Simulation summary

Crystal & Case & Functional & Remark & Weakening of adsorption relative to the clean surface (positive if weaker) [eV] \\
\hline
SiH3SiH2 adsorbed on Ru(0001) precovered with 3.1 Me-amd per nm² & 1.59 nm² cell, Me-amd: N,N'-dimethylacetamidinate & RPBE//rev-vdW-DF2 & the same calculation in rev-vdW-DF2 missed its lab check on clean surfaces; an adsorbate has partly split; an adsorbed state may be short-lived; the clean surface's cell may differ in width & 2.38 \\
SiH$_{3}$SiH$_{2}$ adsorbed on Mo(321) already carrying 6.3 I adatoms per square nanometre & 1.11 nm² cell & RPBE//rev-vdW-DF2 & the same calculation in rev-vdW-DF2 missed its lab check on clean surfaces; the layer rearranges into a higher form than its reference, and a lower one may exist; an adsorbate has partly split; an adsorbed state may be short-lived & 2.16 \\